Within r2SCAN, a Zn atom (bonded to 5 O; 2.87 Å from the defect) at an O vacancy holding two H (charge 0; as two H on metals; the missing O was bonded to 2 Ga and 1 Zn; nearest metals Zn at 1.8 Å, Ga at 2.0 Å, Ga at 2.2 Å, In at 3.6 Å and Zn at 3.7 Å) in amorphous InGaZnO4 quenched at 270 K/ps (remark: not checked against measurements; a learned potential made the glass; includes a lasting rearrangement of the glass; with the core hole its sign may differ) is found to have an initial-state contribution to the Zn 1s binding energy shift from the average over Zn atoms in the defect-free film of 0.11 eV and an initial-state zinc 1s core-electron binding energy minus that of the same atom without the defect of 0.03 eV.